Simulation summary

columbite-type stannic oxide, (1 0 0) slab, 4.8 Å thick film
functional: PBE
electron affinity (EA): 6.52 eV
lab value: SnO2 (P42/mnm): electron affinity = 4.8 eV

cubic palladium ditelluride (PdTe2) (No. 205), (0 0 1) slab, 6.6 Å thick film
functional: LDA
electron affinity (EA): 4.96 eV

orthorhombic PtHfS2Se2 (No. 44), (1 1 0) slab, 15.8 Å thick film
functional: HSE06+D3(BJ)-ATM
electron affinity (EA): 5.26 eV

tetragonal trisodium vanadate (Na3VO4) (No. 121), (1 0 0) slab, 5.0 Å thick film
functional: PBE
electron affinity (EA): 1.90 eV

InGaSeTe, sheet
functional: r2SCAN+rVV10
remark: doubtful
electron affinity (EA): 4.37 eV

Al6Te2SSe3, As substituting for Se (site 2 of 2) in a sheet, 1 in 9
functional: PBEsol
remark: doubtful
electron affinity (EA): 5.08 eV

orthorhombic ordered CuCl0.5I0.5 (No. 26), (0 1 0) slab, 14.0 Å thick film
functional: PBE
electron affinity (EA): 4.01 eV

CdZnS2 (P3m1), (11-20) surface, 5.9 Å film
functional: HSE06@PBE
electron affinity (EA): 3.57 eV

orthorhombic ordered Mg0.8Cd0.2O (No. 71), (0 1 0) slab, 8.7 Å thick film
functional: PBE+D3
electron affinity (EA): 2.49 eV

Li4Cl3Br (R-3m), (11-20) surface, 3.7 Å film
functional: PBEsol
electron affinity (EA): 1.36 eV

tetragonal ordered Mg0.5Zn0.5O (No. 123), (1 1 0) slab, 8.4 Å thick film
functional: PBEsol
electron affinity (EA): 2.96 eV

tetragonal lanthanum oxytelluride (La2O2Te) (No. 139), (1 0 1) slab, 3.9 Å thick film
functional: PBE
electron affinity (EA): 1.45 eV

orthorhombic ordered AlP0.5As0.5 (No. 31), (1 0 0) slab, 5.9 Å thick film
functional: LDA
electron affinity (EA): 5.35 eV

monoclinic ordered Hf0.5Ti0.5O2 (No. 7), (0 1 0) slab, 10.5 Å thick film
functional: PBEsol
electron affinity (EA): 4.78 eV

2H-copper scandium oxide, (11-20) slab, 8.0 Å thick film
functional: PBE
electron affinity (EA): 2.07 eV

W4S3O5, Vac_S⁰ (site 1 of 2) in a sheet, supercell size: 36 atoms
functional: r2SCAN
remark: doubtful
electron affinity (EA): 4.44 eV

BaAg2TiSe4 (I222), (001) surface, 12.6 Å film
functional: PBEsol
electron affinity (EA): 4.35 eV

zinc-blende Si0.5Ge0.5 (No. 216), (1 1 0) slab, H-terminated 21.5 Å slab
functional: PBE
electron affinity (EA): 3.66 eV

Na2LiGaAs2 (Cmce), (110) surface, 9.2 Å film
functional: PBE+D3
electron affinity (EA): 3.13 eV

orthorhombic potassium triselenide (K2Se3) (No. 36), (1 1 0) slab, 6.0 Å thick film
functional: WC
electron affinity (EA): 2.87 eV

ZnI2 (P42/nmc), sheet, 2 layers
functional: r2SCAN+D3(BJ)
electron affinity (EA): 3.14 eV

orthorhombic SnSeS (No. 74), (1 1 0) slab, 10.6 Å thick film
functional: PBE
electron affinity (EA): 5.21 eV

CuZnO2, (110) film, about 8 Å thick ({110} on the underlying tetragonal axes), with Mg for the outermost Cu
functional: PBEsol
electron affinity (EA): 3.97 eV

Ga2AlP3 (I-4m2), (100) surface, 5.8 Å film
functional: PBEsol+D3(BJ)
electron affinity (EA): 5.19 eV

orthorhombic tridymite (silicon dioxide) (No. 20), (1 1 0) slab, 8.7 Å thick film
functional: PBEsol
electron affinity (EA): 3.10 eV
lab value: SiO2 (phase not stated): electron affinity = 0.9 eV

orthorhombic NbScN2Br2 (No. 25), ultrathin sheet, 1L
functional: PBE+D3(BJ)
remark: doubtful
electron affinity (EA): 6.03 eV

LaCuOS (P4/nmm), (100) surface, 4.0 Å film
functional: RPBE
electron affinity (EA): 2.75 eV

GeSb2SeTe3, sheet, under +1% of biaxial strain in its plane
functional: PBEsol
remark: doubtful
electron affinity (EA): 4.10 eV

wurtzite-derived magnesium germanium nitride, (1 0 0) slab, 5.5 Å thick film
functional: r2SCAN+D3(BJ)-ATM
electron affinity (EA): 3.21 eV

monoclinic SnGeSb4Se8 (No. 12), ultrathin sheet, 2L
functional: HSE06
electron affinity (EA): 4.91 eV

monoclinic BeSnS2 (No. 8), ultrathin sheet, 3L
functional: HSE06@PBE
remark: doubtful
electron affinity (EA): 4.34 eV

Ga6P5As (C2), (100) surface, 17.6 Å film
functional: PBEsol
electron affinity (EA): 4.26 eV